Calculated properties

Within PBEsol ΔSCF on r2SCAN+rVV10 geometries, a C atom (in C2H5Zn; bonded to 3 H and C) of the adsorbed product of the step ZnEt2 → ZnEt* + Et* on bare (111)-oriented palladium surface (adsorbate coverage of 0.95 per nm²) (remark: not checked against measurements; the product may have lower forms) is found to have a C 1s CLS (reference: C bonded to 3 H and C in gas-phase Et2Zn, work function φ of the adsorbate-free surface added) of -1.14 eV.
Within ωB97M-V/SMD//B3LYP-D4, aqueous etching of the Si–O linkage of the cluster Si(OH)₃-OC(O)CH₃, a model of deposited SiO₂, by HF (3 added explicit waters, c(etchant) = 1 mol/L, along the associative path) (remark: this method missed its lab check) is found to have an electronic energy of the post-reactive complex measured from the reactants at infinite separation of -79.2 kJ/mol.
Within LAK with a full core hole on r2SCAN geometries, the mean spectrum of 8 random O atoms in amorphous In-Ga-Zn oxide (In:Ga:Zn = 4:1:1) (defect-free, quenched sample 6, 1 eV broadening, energy scale calibrated to ZnO's measured peak) (remark: such values missed their lab check; a learned potential made the glass) is found to have a X-ray absorption onset E_onset at the O K edge (0.25 Mb criterion) of 531.80 eV, a center of mass of the O K-edge XAS spectrum between 528 and 548 eV of 538.27 eV and an energy of the absorption maximum in the single-peaked O K-edge spectrum of 534.1 eV.
Within r2SCAN+rVV10, an F atom (bonded to Mo; one of 3 alike) of intact adsorbed MoF6 on clean hexagonal La₂O₃(0001) (adsorbate coverage of 0.83 per nm²) (remark: partly dissociated, with a bond stretched by over 18%; at best metastable, as a reacted form is lower; a bond of the surface opens) is found to have a bond length d(F-Mo) of 1.84 Å and a perpendicular height above the outermost heavy atom of the adsorbate-free substrate of 3.9 Å.
An O atom (bonded to 2 Ga and 1 Zn; 2.75 Å from the defect) at an O vacancy holding two H (charge 0; as two H on metals; the missing O was bonded to 2 Ga and 1 Zn; nearest metals Ga at 1.8 Å, Zn at 2.0 Å, Zn at 3.0 Å, Zn at 3.1 Å and Ga at 3.2 Å) in a-GaZnO (Ga:Zn = 1:1) was studied in HSE06 on r2SCAN geometries (remark: such values missed their lab check; a learned potential made the glass; includes a lasting rearrangement of the glass), where its ¹⁷O NMR quadrupolar coupling parameter C_Q equals 4.95 MHz.
Within a mean-field microkinetic model on optB88-vdW//rev-vdW-DF2 (worse than guessing on published processes), thermal ALD of MoSi2 on Si-terminated hexagonal MoSi2(10-11) from MoH2Cp2, then Si2H6 (doses: 10 Pa for 2 s then 100 Pa for 10 s, with 5 s purges) (remark: this model missed its lab check; growth from the precursor alone may be false; the model has no sink for the precursor's carbon, so any that stays limits growth; saturation is unsure, as dense layers rebuild the surface; no growth of MoSi2, with solid SiC favoured; that may be false, as this functional puts deposition too far uphill) is found to have a net per-cycle Mo growth at 200 °C of 0.00 atoms/nm², a net per-cycle Si growth at 200 °C of 0.00 atoms/nm², a net per-cycle Mo growth at 300 °C of 0.0067 atoms/nm², a net per-cycle Si growth at 300 °C of 0.013 atoms/nm², a net per-cycle Mo growth at 400 °C of 0.00 atoms/nm² and a net per-cycle Si growth at 400 °C of 0.00 atoms/nm².
Within HSE06 ΔSCF on r2SCAN+rVV10 geometries, an N atom (bonded to 2 C, and to Hf of the surface) of intact adsorbed pyridine on amine-functionalized monoclinic HfO₂(001) bearing 3.8 bridging NH₂ and 3.8 bridging OH groups per square nanometer (adsorbate coverage of 0.95 per nm²) (remark: not checked against measurements; the surface is metastable, as it has a lower form) is found to have a core-level binding-energy shift of N 1s with respect to N bonded to 2 C in pyridine vapor of -0.11 eV.
POF₃/Pt(111) was studied in rev-vdW-DF2, where its O–P bond length in the adsorbate equals 1.46 Å and its P–F bond length in the adsorbate equals 1.54 Å.
The point defect Rh_{Al} in cubic Al₃GaP₄ (No. 215) (alloy with an ordered atomic arrangement) was studied in DD-RSH-CAM, where its Rh–P nearest-neighbour bond length for charge +2 equals 2.26 Å, its off-centre displacement of the Rh atom at charge +2 equals 0.01 Å, its Rh–P nearest-neighbour bond length for charge +1 equals 2.28 Å, its off-centre displacement of the Rh atom at charge +1 equals 0.07 Å, its Rh–P nearest-neighbour bond length for charge 0 equals 2.32 Å and its off-centre displacement of the Rh atom at charge 0 equals 0.00 Å.
Within r2SCAN ΔSCF on HSE06 geometries, an O atom (bonded to 1 C at 1.18 Å; bonded to the added C; 2.0 Å into the amorphous SiO2 from the interface) at interstitial C (charge -1; spin moment 1 μB; 1.1 Å into the amorphous SiO2 from the interface) in a stack of SiO₂ on a 4H-SiC(11̄00) substrate (remark: atoms' shifts narrowly missed their lab check; one small model of the interface; the mean of any spin-split line; includes a wider rearrangement of the stack; atoms move off their sites) is found to have a ΔE_B(O 1s) referenced to the average line position inside the a-SiO₂ layer without the defect of -0.70 eV.
Within HSE06-D3(BJ)//r2SCAN+rVV10, the reaction Si* + 4 HCOOH(g) → Si vacancy holding 4 H + Si(HCOO)4(g) at a top Si atom (originally bonded to 4 O) on amorphous SiO₂ at a free-OH density of 1.4 nm⁻² (in-plane supercell area: 1.45 nm2) (remark: r2SCAN+rVV10 missed its lab check on which materials etch; a state may be metastable; another Si also takes a fifth neighbour, which the equation doesn't show; one patch of a glass that a learned potential made; the site is in a strained three-membered ring; the surface is metastable, as it has a lower form) is found to have a ΔE_rxn per atom removed (overall reaction) of -1.42 eV.
an O vacancy with 2 N in place of 2 O beside it near the interface of amorphous HfO₂ on amorphous InGa₃Zn₂O₈ (z = 0.2 Å into amorphous HfO₂, with z = 0 at interface 1) was studied in HSE06 (remark: one site in one model), where its total spin magnetic moment (q = +5) equals 1 μ_B and its maximum on-site spin moment from Hirshfeld partitioning, on N, charge state +5 equals 0.56 μ_B.
Hf on Si's site near the interface of monoclinic HfO2(001) on amorphous SiO2 (1.6 Å into the amorphous SiO2 from interface 2, at a site bonded to 4 O) was studied in HISS (remark: one site in one model; shallow levels aren't counted; includes a wider rearrangement of the stack; its depth differs with its charge), where its thermodynamically stable charge state at E_F = E_VBM of monoclinic HfO₂ equals 1 e and its stable q for E_F = CBM of monoclinic HfO₂ equals -1 e.
the reaction Al(CH3)3* → Al(CH3)2* + CH3* on Al/Sc-terminated Al3Sc(111) precovered with 4.3 N(CH3)2 per nm² (1.16 nm² cell) was studied in optB88-vdW//rev-vdW-DF2 (remark: the same calculation in rev-vdW-DF2 missed its lab check on clean surfaces' barriers; the saddle has no imaginary mode on a rigid slab; the layer rearranges into a higher form than its reference, and a lower one may exist; the barrier may be too low, as DFT didn't follow the whole path; it binds differently on the clean surface), where its ΔE_TS relative to the clean surface (gas-phase reference for both) equals 1.11 eV.
Within PBE0-D3(BJ)//ωB97X-D3(BJ), the gas-phase dissociative ionization e⁻ + ScH(tBu)2 → ScH(tBu) + tBu⁺ + 2 e⁻ (remark: not checked against measurements) is found to have a thermochemical threshold at 0 K of 9.22 eV.
Cr-substituted wurtzite GaN (8.33% cation-site substitution) (unstressed single-domain crystal, disorder represented by a single Ga₄₄Cr₄N₄₈ quasirandom cell) was studied in r2SCAN+rVV10 (remark: this method missed its lab check; the gap is narrow, which makes responses unsure), where its piezoelectric coefficient d33 equals 3.1 pm/V, its piezoelectric coefficient d31 equals -1.5 pm/V, its piezoelectric coefficient d15 equals -3.0 pm/V and its piezoelectric strain coefficient d33,f of a laterally clamped film, along c equals 2.24 pm/V.
Within r2SCAN on HSE06 geometries, Ga on Al's site next to La on Al's site in α-Al2O3 (R-3c) (charge +1, spin 1/2, about C1 symmetry, nucleus: La with 10 O at 2.14 to 3.04 Å, part of the defect, 4.16 Å from the atom with the most spin) is found to have a ∫(ρ↑ − ρ↓) dV over the atom's Voronoi cell of 0.029 electrons.
the sublimation 1/2 Sr2(iPr-guan)4(s) → SrC18H40N6(g) (molecular solid crystallizing in P1̄, primitive cell containing 2 formula units) was studied in rev-vdW-DF2 (remark: this method missed its lab check on differences between like compounds; this functional's sublimation energies depend on the pseudopotentials), where its electronic sublimation energy (no vibrational corrections) equals 205.4 kJ/mol and its enthalpy of sublimation at 298 K, estimated as the static sublimation energy minus 2RT equals 200.4 kJ/mol.
Within RPBE//rev-vdW-DF2, the SiCl₄* → SiCl₃* + Cl* elementary reaction on Si-terminated IrSi ((011) facet, axes b < a < c) with an Si precoverage of 7.6 per nm² (periodic surface cell of 1.57 square nanometres) (remark: the saddle is mainly another motion than the bond's breaking) is found to have an E_TS relative to the gas-phase reactant of 0.98 eV.
An O atom (bonded to 2 In and 2 Zn; 3.91 Å from the defect) at interstitial H (charge -1; as a hydroxyl; nearest metals In at 2.2 Å, In at 2.5 Å, Zn at 2.5 Å, In at 2.9 Å and Zn at 3.2 Å) in a-InZnO (In:Zn = 2:1) was studied in LAK on r2SCAN geometries (remark: such values missed their lab check; a learned potential made the glass; it may ionize in a larger cell; metals trap two of the electrons, and in HSE06 such forms are almost never as stable as charge +1), where its ¹⁷O NMR quadrupolar coupling parameter C_Q equals -1.18 MHz.
Within rev-vdW-DF2, Co(Me-amd)2 adsorbed on Si-terminated CoSi2(111) precovered with 2.0 Me-amd per nm² (1.49 nm² cell, Me-amd: N,N'-dimethylacetamidinate) (remark: the layer rearranges into a higher form than its reference, and a lower one may exist) is found to have a nearest-neighbour Co_ads–Si_surf distance of 2.22 Å, a shortest adsorbate-surface Co-Co bond length of 2.54 Å, a nearest-neighbour N_ads–Si_surf distance of 1.89 Å, a longest C-N bond length in the adsorbate of 1.45 Å, a d(C–C) in the adsorbate of 1.51 Å and a longest Co-N bond length in the adsorbate of 2.01 Å.
Within r2SCAN+rVV10, the reaction S-S + HCl → S-Cl + H-S of one molecule with one S-S bond in GeS₂ glass (at one 2.06 Å bond picked for a low product, with the attacked S bonded to 1 S and 1 Ge, and the leaving S to 1 S and 1 Ge at an angle of 114° to the bond, before the molecule comes) (remark: a learned potential made the glass) is found to have a partial charge of the attacked sulfur from Bader analysis of -0.30 e and a net Bader charge on the departing S of -0.30 e.
the aqueous deprotonation reaction [Mn(C₂HO₄)(H₂O)₄]⁺ → [Mn(C₂O₄)(H₂O)₄] + H⁺ (ligand, in any protonation state: oxalate) was studied in ωB97M-V/SMD//B3LYP-D4 with no outer waters and a literature proton hydration energy (remark: this method missed its lab check; the method's mean absolute error on like measurements is 4.1 log units), where its dissociation constant (pKa, 25 °C) equals -1.4 and its ΔG° of reaction at 25 °C equals -8.1 kJ/mol.
the decomposition of adsorbed SiF₄ to adsorbed SiF₃ and adsorbed F on silicon-terminated tetragonal WSi₂(112) with 14.5 extra silicon atoms preadsorbed per square nanometer (periodic surface cell of 1.24 square nanometres) was studied in rev-vdW-DF2 (remark: this method missed its lab check on clean surfaces' barriers; the barrier may be far too high, as the path may not begin at the reactant's lowest pose; the search may have missed a lower arrangement of the layer; DFT didn't follow the whole path), where its E_TS relative to the gas-phase reactant equals 0.46 eV and its ΔE_TS relative to the clean surface (gas-phase reference for both) equals -0.21 eV.